Simulation summary

thermal ALD of Ru on Ru(0001) using Ru(dmbd)(CO)3 and H2O, doses: 10 Pa for 2 s then 100 Pa for 10 s, with 5 s purges, dmbd: 2,3-dimethylbutadiene
functional: a mean-field microkinetic model on r2SCAN+rVV10//rev-vdW-DF2 (worse than guessing on published processes)
remark: this model missed its lab check; the model has no sink for the precursor's carbon, so any that stays limits growth; no growth of Ru, with solid C favoured; that may be false, as this functional puts deposition too far uphill; not yet steady
net Ru loading per cycle at T = 100 °C: 0.00 atoms/nm²

an extra Na atom in silicon-rich hydrogenated amorphous silicon nitride (SiN:H) with 13% H, Fermi level at mid-gap
functional: DD-PBE0 on r2SCAN geometries
remark: not checked against measurements; the glass is a bond-switching model
charge state with the lowest formation energy: 1 e

β-Si3N4(0001) with 6.0 Si-H and 6.0 NH per nm², surface N atom (bonded to 3 Si; 1.6 Å below the surface's top heavy atom; one of 12 alike)
functional: PBEsol ΔSCF on r2SCAN+rVV10 geometries
remark: its lab check passed, but had no case like this
N 1s photoelectron peak position on a vacuum-referenced binding-energy scale calibrated with one experimental line: 401.63 eV

Si (silicon), pair made of a nitrogen interstitial and a substitutional germanium dopant, charge -1, atom: Ge with 4 Si at 2.38 to 2.40 Å, part of the defect
functional: r2SCAN ΔSCF
remark: such values missed their lab check; one k-point can split like atoms by about 0.3 eV
ΔEB(Ge 2p) relative to Ge_Si (q = 0): -0.46 eV
initial-state Ge 2p binding-energy shift with respect to the Ge_Si defect with charge 0: -0.43 eV
Ge 2p XPS shift due to final-state effects (referenced to germanium substituting for silicon in the 0 charge state): -0.03 eV

unsupported 3-cation-layer Hf0.5Zr0.5O2 (101) slab cleaved from the tetragonal P42/nmc phase, indexed on a 3.6 × 3.6 × 5.2 Å cell, Hf and Zr in alternate planes, with 4 × (O replaced by 2 F) on each face per 45 Å² cell
functional: r2SCAN+rVV10
remark: not checked against measurements; the film left that phase as it relaxed, and what it became depends on the search; the phase may yet survive in DFT
average M–O_3c bond length at the higher-vacuum-level surface: 2.09 Å
mean atoms-in-molecules (AIM) charge per O atom bonded to 3 cations at the face whose vacuum level lies higher: -1.29 e
average M–O_4c bond length at the higher-vacuum-level surface: 2.22 Å
mean atoms-in-molecules (AIM) charge per O atom bonded to 4 cations at the face whose vacuum level lies higher: -1.33 e

(111) facet of CaF2, reaction Ca* + 2 F* + 2 HCl(g) → Ca vacancy + CaCl2(g) + 2 HF(g) at a top Ca atom (originally bonded to 7 F), 1.52 nm² cell
functional: r2SCAN+rVV10
remark: this method missed its lab check on which materials etch
energy change of the overall reaction per etched atom: 6.10 eV

clean (100) surface of tungsten, one impact of a neutral 8 eV He atom, incident along the normal, on a line that passes 1.45 Å from W at the top and 1.35 Å from W 1.5 Å below the top, slab at 0 K, at the moment of the greatest force on the projectile
functional: r2SCAN
remark: not checked against measurements; one trajectory, not a mean
potential energy with respect to the substrate at rest and the projectile at infinite separation: 3.20 eV

gas-phase reaction LuCl3 → LuCl2 + Cl
functional: a collision-limit estimate on PBE0-D3(BJ)
remark: not checked against measurements
maximum possible log10 k∞ at 200 °C, k∞ in s⁻¹: -37.8
maximum possible log10 k∞ at 300 °C, k∞ in s⁻¹: -28.2
maximum possible log10 k∞ at 400 °C, k∞ in s⁻¹: -21.5

Rh_n (n = 3) on an α-cristobalite SiO2(101) slab carrying 4.9 surface Si-CH3 units per nm², unreacted with the surface
functional: r2SCAN+rVV10
remark: this method missed its lab check; rests on an intact structure that is metastable against reacting with the surface
energy of the heaped or upright form less the flat-lying form: -0.45 eV

(100) facet of HfF4, reaction Hf* + 4 F* → Hf vacancy + HfF4(g) at a top Hf atom (originally bonded to 6 F), 1.52 nm² cell
functional: HSE06-D3(BJ)//r2SCAN+rVV10
remark: not checked against measurements
etch product desorption energy: 3.23 eV

GaN (gallium nitride), tungsten interstitial, in its lowest form at each charge
functional: HSE06
remark: not checked against measurements
min eig(Pij), elastic dipole tensor, q = +4, EF − E_VBM = 0 (positive for expansion): 18.3 eV
middle eigenvalue of the elastic dipole tensor, charge state +4, EF at the valence band maximum (positive for lattice expansion): 32.7 eV
largest principal value of the elastic dipole tensor in charge state +4 with the Fermi level at the VBM (positive for lattice expansion): 33.9 eV

C [Fd-3m], Pd on C's site, charge +1, 1 unpaired electron, no free-carrier scattering
functional: PBEsol (partly with r2SCAN force constants) + T-matrix and Boltzmann transport
remark: the same calculation in r2SCAN missed its lab check on dopants that give free carriers; leaves out scattering by the defect's spin or reorientation; rough, as its spin state depends on the k-points
threshold defect concentration (10% decrease in lattice thermal conductivity κ_lat, 300 K): 7.9e+17 cm⁻³
threshold defect concentration (50% decrease in lattice thermal conductivity κ_lat, 300 K): 1.2e+19 cm⁻³

C40 molybdenum disilicide, boron-on-silicon substitution, with the pure elements as reservoirs
functional: rev-vdW-DF2 with HSE06 band edges
remark: an unsure finite-size correction; not checked against measurements
ΔHf (EF = E_VBM + Eg/2): 0.78 eV
q minimizing the formation energy E_f(q) at EF = Eg/2 above the VBM: -1 e

CaF2-type nickel disilicide, silver-on-nickel substitution
functional: RPBE
remark: not checked against measurements
defect relaxation volume: 15.8 Å3
biaxial strain coefficient of the formation energy, (001) plane, tensile strain positive: -79 meV/%
formation energy change per unit tensile strain under [100] uniaxial stress: -23 meV/%

CH3CHC* ⟶ CH2CHC* + H* at the Al-terminated (110) facet of γ-phase TiAl
functional: r2SCAN+rVV10//rev-vdW-DF2
remark: not checked against measurements; the slab's lower magnetic state isn't used
ΔEr (each adsorbed species calculated separately): -0.06 eV

HfO2 [Pca21], vacancy of O next to a vacancy of O, charge +1, spin 1/2, on the O site with 3 Hf at a mean 2.10 Å and the O site with 4 Hf at a mean 2.18 Å, about C1 symmetry, nucleus: Hf with 6 O at 2.04 to 2.22 Å, 6.5 Å from the atom with the most spin
functional: HSE06
remark: hardly checked against measurements for such a metal; the electron may be partly the host's own; the orbital term is left out, and may be large; the isotropic part lacks core polarization
isotropic hyperfine coupling constant of ¹⁷⁷Hf: 48.6 MHz
b(¹⁷⁷Hf) in A∥ = a + 2b: 5.38 MHz

In-Ga-Zn oxide (amorphous, 1:1:2 metal atomic ratio), Ga atom (bonded to 4 O; 3.93 Å from the defect) at an O vacancy holding one H (charge -1; as H on metal; the missing O was bonded to 1 In and 2 Zn; nearest metals Zn at 1.9 Å, Zn at 2.3 Å, Zn at 2.9 Å, In at 2.9 Å and Zn at 3.3 Å)
functional: LAK on r2SCAN geometries
remark: such values missed their lab check; a learned potential made the glass; it may ionize in a larger cell; metals trap two of the electrons, and in HSE06 such forms are almost never as stable as charge +1; includes a lasting rearrangement of the glass
⁷¹Ga C_Q: 17.7 MHz

gas-phase reaction ReO3(NEt2) → ReO3 + NEt2
functional: PBE0-D3(BJ)
Re-L bond length in the reactant (L = leaving ligand, bound through N): 1.889 Å
total bond order to the leaving ligand (Wiberg-Mayer analysis): 0.94
relaxed force constant (1/compliance constant) of the scissile bond: 470 N/m
atoms-in-molecules (AIM) charge on the leaving ligand in the reactant: -0.26 e
unrelaxed electronic dissociation energy: 393 kJ mol⁻¹

CH3NC* → CH2NC* + H* on Al/Ir-terminated IrAl(110)
functional: r2SCAN+rVV10//rev-vdW-DF2
remark: the same calculation in rev-vdW-DF2 missed its lab check
activation energy from the adsorbed reactant: 1.24 eV

gaseous Al(NH2)3
functional: PBE0-D3(BJ)
remark: a structure keeps a stray imaginary mode
interatomic distance between the central aluminum atom and the nitrogen atom of the ligand: 1.771 Å
intrinsic atomic orbital partial charge on the central aluminum: 1.31 e
net atomic charge of the central aluminum atom by Bader partitioning: 2.46 e

gas-phase dissociation SbH2Ph → SbH2 + Ph
functional: CCSD(T)//ωB97X-D3(BJ)
remark: not checked against measurements
D_0: 2.82 eV

reaction Ta(N(CH3)2)5(g) + 49/2 SiH2Cl2(g) → TaSi2(s) + 4 SiHCl3(g) + 37/2 SiCl2(g) + 10 H2(g) + 10 CH4(g) + 5 NH3(g)
functional: rev-vdW-DF2
remark: this method missed its lab check, putting depositions too far uphill
reaction energy from total electronic energies: 15.31 eV
ΔrG at 200 °C, pi = 1 bar for every gas: 0.29 eV
ΔrG at 300 °C, pi = 1 bar for every gas: -2.79 eV
ΔrG at 400 °C, pi = 1 bar for every gas: -5.86 eV

hexagonal lanthanum oxide, interstitial oxygen, charge -1, spin 1/2, about C2h symmetry, nucleus: O with 4 La at 2.35 to 2.41 Å and 1 O at 2.47 Å, 2.47 Å from the atom with the most spin, mean of 2 alike
functional: r2SCAN on HSE06 geometries
remark: this charge is never the stable one; in a test radical the isotropic part was over 25% off the all-electron value
isotropic hyperfine parameter a for ¹⁷O: -26.3 MHz
uniaxial hyperfine constant b of the oxygen-17 nucleus (A∥ = a + 2b): -20.5 MHz

O at the Ru(0001)/N-terminated WC-type TaN(0001) coincidence interface, substituting on the most compressed Ru site, one solute atom per 1.01 nm², matched at 16:13 surface cells, rotated by 13.9°, TaN strained by 2.2% and 2.2%
functional: r2SCAN
remark: not checked against measurements; an idealized interface, with no sites tried inside the TaN
solute binding energy relative to an interstitial site in bulk Ru, negative if bound: -1.61 eV